| compound | space group | theory | result |
|---|---|---|---|
| Au2FeInO6 | C2/c, no. 15 | r2SCAN+U | volume scaling exponent of the magnetic moment 0.10; B 156 GPa |
| Cu4Au5Ge | P4/mmm | r2SCAN | lightness (L*) 86; a* value 1; b* 8; metric chroma C*ab 8 |
| Ca2Ge2Zn | C2/m, no. 12 | r2SCAN | real permittivity ε′ at 633 nm 17; imaginary dielectric function ε2(633 nm) 20 |
| Ba2Cl2FH | P4/nmm, no. 129 | r2SCAN shifted to the HSE06 gap | energy at which direct absorption first reaches 1 per micrometre 5.15 eV; calculated absorption onset energy minus bandgap 0.28 eV; energy at which direct absorption first reaches 10 per micrometre 6.02 eV; absorption coefficient at 589 nm from direct transitions 0.00 per μm; photovoltaic efficiency limit of a 0.5 μm film from direct optical transitions 0.0 % |
| Ru2AlSn | P4/mmm | r2SCAN | 5p-projected electron count per Sn site in the occupied bands 2.5; occupied Sn 5p band centre relative to EF -4.38 eV |
| BiC2Ti3 | P6_3/mmc, no. 194 | r2SCAN | calculated energy band gap 0.00 eV |
| Ga4SnS7 | Pc | r2SCAN | band gap pressure coefficient 83.5 meV/GPa; calculated band gap volume deformation potential -2.84 eV; calculated derivative of the smallest direct gap with respect to ln V -4.05 eV; B 34.0 GPa |
| C3N3OSc8 | R-3m, no. 166 | r2SCAN | formation enthalpy -1.55 eV/atom |
| SrB2TeO6 | R-3 | r2SCAN | density-of-states mass of conduction electrons 2.2 m0; CB effective density of states at 300 K 8.4e+19 per cm³; gap to the next-higher conduction band 0.94 eV; effective mass of a hole (m*h) 4.1 m0; mdh* 9.4 m0; effective density of states for holes at T = 300 K 7.3e+20 per cm³ |
| Cu3Ni2Pt3 | Immm, no. 71 | r2SCAN | 3d-projected electron count per Ni site in the occupied bands 8.8; occupied Ni 3d band centre relative to EF -2.04 eV; 5d-projected electron count per Pt site in the occupied bands 9.1; occupied Pt 5d band centre relative to EF -3.40 eV; 3d-projected electron count per Cu site in the occupied bands 9.7; occupied Cu 3d band centre relative to EF -2.61 eV |
| CsO3RbTi | C2/c, no. 15 | r2SCAN | calculated energy band gap 4.21 eV |
| CaHfIr2Ti | I-4m2, no. 119 | r2SCAN | plasma frequency 3.36 eV; √⟨v_F²⟩ 3.50 ×10⁵ m/s; ρ0 × λ 17.1 ×10⁻¹⁶ Ω m²; plasma frequency along the direction where it is lowest 3.08 eV; max. plasma freq. 3.87 eV; resistivity–mean free path product along the best axis 13.7 ×10⁻¹⁶ Ω m² |